First-principles data

Crystal  Symmetry  Case  Theory  Phonon MFP at 10% thermal conductivity accumulation [nm]  Phonon MFP at 50% thermal conductivity accumulation [nm]  Phonon MFP at 90% thermal conductivity accumulation [nm]
rutile GeO2  P42/mnm  300 K, relaxation-time approximation  PBEsol (partly with r²SCAN force constants) + Boltzmann transport (3- and 4-phonon and isotope scattering)  8.9  58  850